Computed values

Compound & Space group & System & Method & Remark & Result \\
\hline
Y$_{3}$InO$_{6}$ & R$\bar{3}$, #148 & point defect H$_{\mathrm{i}}$ & DD-RSH-CAM & - & ε(+1/-1) − E$_{v}$ 4.79 eV; E$_{c}$ − ε(+1/-1) 1.79 eV \\
X2-yttrium monosilicate & C2/c, #15 & point defect Vac$_{\mathrm{Si}}$ & r2SCAN with HSE06 band edges & - & ε(0/-1) − E$_{v}$ 2.44 eV; E$_{c}$ − ε(0/-1) 4.07 eV; ε(-1/-2) − E$_{v}$ 2.80 eV; E$_{c}$ − ε(-1/-2) 3.71 eV; ε(-2/-4) − E$_{v}$ 3.26 eV; E$_{c}$ − ε(-2/-4) 3.25 eV \\
Bi$_{4}$Se$_{3}$S$_{3}$ & Pmc2$_{1}$, #26 & point defect Vac$_{\mathrm{S}}$, on the 2b lattice site at 0.5, 0.45, 0.27 & DD-RSH-CAM & further charges may be stable & ε(+2/0) − E$_{v}$ 1.36 eV; E$_{c}$ − ε(+2/0) 0.25 eV \\
sapphire (aluminium oxide) & - & F$_{\mathrm{O}}$-Zr$_{\mathrm{Al}}$ complex & HSE06 & - & ε(-1/-2) − E$_{v}$ 7.08 eV; E$_{c}$ − ε(-1/-2) 1.03 eV \\